Simulation summary

Compound  Space group  Case  Functional  Remark  Formation energy [eV]
tetragonal Ag1 Al2 Ti1  I-4m2  neutral Ag on the Al site (Ag_Al) (site 1 of 2), 36-atom cell, from the pure elements  HSE06  doubtful: it includes the strain energy of another functional's geometry  1.11
monoclinic Cu2Te (copper(I) telluride)  C2/m  neutral Cu self-interstitial (Cu_i), 24-atom cell, Cu-rich  rVV10  -  0.63